Task: estimate the r2SCAN+U result for NaNi2AtO6 (space group #146).
Answer: nickel 3d occupation number per atom 8.2, occupied Ni 3d band centre relative to the VBM -2.61 eV, astatine 6p occupation number per atom 1.6, occupied At 6p band centre relative to the VBM -5.89 eV, oxygen 2p occupation number per atom 5.0 and occupied O 2p band centre relative to the VBM -2.62 eV

Q: What does r2SCAN give for HfCr6Ge6 (space group #38)?
A: The germanium 4p occupation number per atom is 2.9 and the band center ε_4p − E_F of occupied Ge states is -3.77 eV.

Q: What does r2SCAN+U give for spinel CdFe2O4 (space group #227)?
A: The cadmium 4d occupation number per atom is 9.9, the occupied Cd 4d band centre relative to the VBM is -6.70 eV, the iron 3d occupation number per atom is 5.6, the occupied Fe 3d band centre relative to the VBM is -5.79 eV, the oxygen 2p occupation number per atom is 5.2 and the occupied O 2p band centre relative to the VBM is -2.76 eV.

Q: What does r2SCAN+U give for Zn3Fe2Al4O12 (space group C2/m)?
A: The oxygen 2p occupation number per atom is 5.2 and the occupied O 2p band centre relative to the VBM is -3.25 eV.

Task: estimate the r2SCAN+rVV10 result for SrAu2Sb2 (space group #11).
Answer: gold 5d occupation number per atom 9.7, band center ε_5d − E_F of occupied Au states -5.06 eV, antimony 5s occupation number per atom 1.8, band center ε_5s − E_F of occupied Sb states -9.63 eV, antimony 5p occupation number per atom 3.9 and band center ε_5p − E_F of occupied Sb states -3.45 eV

Q: What does r2SCAN give for Ba3Mg3Al8 (space group #71)?
A: The barium 5p occupation number per atom is 5.9, the band center ε_5p − E_F of occupied Ba states is -13.45 eV, the aluminum 3p occupation number per atom is 2.6 and the band center ε_3p − E_F of occupied Al states is -2.32 eV.

Task: estimate the r2SCAN+rVV10 result for Sr2SnGeSe5 (space group Cmc21).
Answer: selenium 4p occupation number per atom 4.8 and band center ε_4p − E_F of occupied Se states -2.77 eV

Task: estimate the r2SCAN+U result for MgFeTiO4 (space group #76).
Answer: iron 3d occupation number per atom 6.2, occupied Fe 3d band centre relative to the VBM -3.50 eV, titanium 3d occupation number per atom 1.9, occupied Ti 3d band centre relative to the VBM -5.02 eV, oxygen 2p occupation number per atom 5.2 and occupied O 2p band centre relative to the VBM -4.22 eV

Task: estimate the r2SCAN result for LaGdO3 (space group #62).
Answer: gadolinium 4f occupation number per atom 7.1, occupied Gd 4f band centre relative to the VBM -1.72 eV, oxygen 2p occupation number per atom 4.8 and occupied O 2p band centre relative to the VBM -1.42 eV

Q: What does r2SCAN give for Y2HfIr4Ge3 (space group #115)?
A: The yttrium 4d occupation number per atom is 2.0, the band center ε_4d − E_F of occupied Y states is -2.83 eV, the hafnium 5d occupation number per atom is 3.0, the band center ε_5d − E_F of occupied Hf states is -3.08 eV, the iridium 5d occupation number per atom is 8.1 and the band center ε_5d − E_F of occupied Ir states is -3.14 eV.

Task: estimate the r2SCAN result for CsTl(HF2)2 (space group #97).
Answer: cesium 5p occupation number per atom 5.9, occupied Cs 5p band centre relative to the VBM -5.09 eV, thallium 6s occupation number per atom 1.9, occupied Tl 6s band centre relative to the VBM -2.02 eV, thallium 6p occupation number per atom 0.4 and occupied Tl 6p band centre relative to the VBM -2.90 eV

Q: What does r2SCAN give for HfZrRh2Sb2 (space group #160)?
A: The hafnium 5d occupation number per atom is 2.9, the occupied Hf 5d band centre relative to the VBM is -2.37 eV, the zirconium 4d occupation number per atom is 3.0, the occupied Zr 4d band centre relative to the VBM is -2.21 eV, the rhodium 4d occupation number per atom is 8.4 and the occupied Rh 4d band centre relative to the VBM is -2.84 eV.

Task: estimate the r2SCAN result for Pd3In2S2 (space group #166).
Answer: palladium 4d occupation number per atom 9.1, band center ε_4d − E_F of occupied Pd states -3.44 eV, indium 5s occupation number per atom 1.3, band center ε_5s − E_F of occupied In states -5.21 eV, indium 5p occupation number per atom 1.6 and band center ε_5p − E_F of occupied In states -3.67 eV

Task: estimate the r2SCAN+rVV10 result for C6H9CdCl2N3S (space group #2).
Answer: hydrogen 1s occupation number per atom 0.6, occupied H 1s band centre relative to the VBM -5.17 eV, sulfur 3p occupation number per atom 4.4, occupied S 3p band centre relative to the VBM -1.44 eV, chlorine 3p occupation number per atom 5.7 and occupied Cl 3p band centre relative to the VBM -1.26 eV

Q: What does r2SCAN give for Tm4Ni2InGe4 (space group C2/m)?
A: The thulium 5d occupation number per atom is 2.2, the band center ε_5d − E_F of occupied Tm states is -2.73 eV, the nickel 3d occupation number per atom is 8.9, the band center ε_3d − E_F of occupied Ni states is -2.04 eV, the indium 5s occupation number per atom is 1.0 and the band center ε_5s − E_F of occupied In states is -6.24 eV.

Task: estimate the r2SCAN result for Y2Rh5As2 (space group #123).
Answer: arsenic 4p occupation number per atom 3.4 and band center ε_4p − E_F of occupied As states -4.91 eV

Q: What does r2SCAN+rVV10 give for ordered Ba1.5Ca0.5Sb (space group #71)?
A: The barium 5p occupation number per atom is 6.0, the band center ε_5p − E_F of occupied Ba states is -14.56 eV, the antimony 5s occupation number per atom is 1.8, the band center ε_5s − E_F of occupied Sb states is -9.06 eV, the antimony 5p occupation number per atom is 5.0 and the band center ε_5p − E_F of occupied Sb states is -2.28 eV.

Q: What does r2SCAN give for TlH6As3O11 (space group #12)?
A: The thallium 6s occupation number per atom is 2.0, the occupied Tl 6s band centre relative to the VBM is -1.99 eV, the thallium 6p occupation number per atom is 0.4, the occupied Tl 6p band centre relative to the VBM is -2.58 eV, the hydrogen 1s occupation number per atom is 0.3 and the occupied H 1s band centre relative to the VBM is -6.69 eV.

Q: What does r2SCAN+rVV10 give for C13H9BrF3N (space group #11)?
A: The carbon 2p occupation number per atom is 2.7, the occupied C 2p band centre relative to the VBM is -4.81 eV, the hydrogen 1s occupation number per atom is 0.7, the occupied H 1s band centre relative to the VBM is -5.10 eV, the nitrogen 2p occupation number per atom is 3.5 and the occupied N 2p band centre relative to the VBM is -3.22 eV.

Task: estimate the r2SCAN+rVV10 result for AgGeTe2 (space group #31).
Answer: silver 4d occupation number per atom 9.9, band center ε_4d − E_F of occupied Ag states -4.14 eV, germanium 4s occupation number per atom 1.7, band center ε_4s − E_F of occupied Ge states -8.15 eV, germanium 4p occupation number per atom 2.4 and tellurium 5s occupation number per atom 1.8

Task: estimate the r2SCAN+rVV10 result for C4H6O6Zn (space group #14).
Answer: oxygen 2p occupation number per atom 4.9 and occupied O 2p band centre relative to the VBM -3.43 eV

Q: What does r2SCAN give for Nb2P5 (space group Pnma)?
A: The niobium 4d occupation number per atom is 4.3, the band center ε_4d − E_F of occupied Nb states is -3.55 eV, the phosphorus 3p occupation number per atom is 3.4 and the band center ε_3p − E_F of occupied P states is -4.56 eV.

Task: estimate the r2SCAN result for Pr2SbO5F (space group #14).
Answer: oxygen 2p occupation number per atom 5.0, occupied O 2p band centre relative to the VBM -1.78 eV, fluorine 2p occupation number per atom 5.5 and occupied F 2p band centre relative to the VBM -3.69 eV

Q: What does r2SCAN give for BaCu4P10 (space group R3m)?
A: The barium 5p occupation number per atom is 6.0, the occupied Ba 5p band centre relative to the VBM is -13.24 eV, the copper 3d occupation number per atom is 9.7, the occupied Cu 3d band centre relative to the VBM is -2.99 eV, the phosphorus 3p occupation number per atom is 3.7 and the occupied P 3p band centre relative to the VBM is -4.11 eV.

Task: estimate the r2SCAN+U result for BiFePaO6 (space group #35).
Answer: protactinium 6d occupation number per atom 1.5, occupied Pa 6d band centre relative to the VBM -4.01 eV, protactinium 5f occupation number per atom 1.5, occupied Pa 5f band centre relative to the VBM -2.60 eV, oxygen 2p occupation number per atom 4.8 and occupied O 2p band centre relative to the VBM -3.01 eV

Q: What does r2SCAN give for Ti3Ta (space group Cmcm)?
A: The titanium 3d occupation number per atom is 2.9, the band center ε_3d − E_F of occupied Ti states is -1.37 eV, the tantalum 5d occupation number per atom is 4.2 and the band center ε_5d − E_F of occupied Ta states is -1.88 eV.

Task: estimate the r2SCAN+rVV10 result for C13H16AgClN2 (space group #2).
Answer: silver 4d occupation number per atom 9.8, occupied Ag 4d band centre relative to the VBM -2.37 eV, carbon 2p occupation number per atom 2.9, occupied C 2p band centre relative to the VBM -5.03 eV, nitrogen 2p occupation number per atom 3.0 and occupied N 2p band centre relative to the VBM -6.24 eV

Task: estimate the r2SCAN result for Rb3CaAs2O6 (space group P-3m1).
Answer: oxygen 2p occupation number per atom 5.1 and band center ε_2p − E_F of occupied O states -2.77 eV

Q: What does r2SCAN give for La2Ni3AlSi4 (space group P-4m2)?
A: The lanthanum 5d occupation number per atom is 2.4, the band center ε_5d − E_F of occupied La states is -2.93 eV, the lanthanum 4f occupation number per atom is 0.2, the band center ε_4f − E_F of occupied La states is -1.96 eV, the nickel 3d occupation number per atom is 8.9 and the band center ε_3d − E_F of occupied Ni states is -2.18 eV.

Q: What does r2SCAN+rVV10 give for YbCmTe3 (space group #63)?
A: The tellurium 5s occupation number per atom is 1.6, the band center ε_5s − E_F of occupied Te states is -10.42 eV, the tellurium 5p occupation number per atom is 4.4 and the band center ε_5p − E_F of occupied Te states is -1.97 eV.

Q: What does r2SCAN+rVV10 give for KAsP2S6 (space group #4)?
A: The potassium 3p occupation number per atom is 6.0, the occupied K 3p band centre relative to the VBM is -12.35 eV, the arsenic 4s occupation number per atom is 1.9, the occupied As 4s band centre relative to the VBM is -9.81 eV, the arsenic 4p occupation number per atom is 2.6 and the phosphorus 3p occupation number per atom is 2.9.

Q: What does r2SCAN+rVV10 give for C8H18BrNO2SZn (space group P-1)?
A: The carbon 2p occupation number per atom is 3.1, the occupied C 2p band centre relative to the VBM is -4.94 eV, the oxygen 2p occupation number per atom is 4.9, the occupied O 2p band centre relative to the VBM is -3.53 eV, the sulfur 3p occupation number per atom is 2.7 and the occupied S 3p band centre relative to the VBM is -4.80 eV.